Simulation summary

Calculations on a surface Mo atom (bonded to H and 10 Mo, and to C of the adsorbate; level with the adsorbate-free surface's top heavy atom; one of 2 alike) beside reacted SiMe3F (split into C2H6FSi (on Mo) and CH3 (on Mo)) on uncovered (110) face of molybdenum (coverage 0.89 × 10¹⁴ cm⁻²) with r²SCAN ΔSCF on r²SCAN+rVV10 geometries (remark: its lab check passed, but had no case like this; other products may be lower) yield a Mo 3d5/2 binding energy (referenced to the Fermi level, calibrated to one measured line) of 227.75 eV, a ΔBE(Mo 3d5/2) vs. the substrate peak of -0.15 eV, a Mo 3d5/2 core-level shift excluding final-state screening, relative to the same line of the substrate of -0.03 eV and a Mo 3d5/2 core-level shift from the substrate line (final-state part only) of -0.12 eV.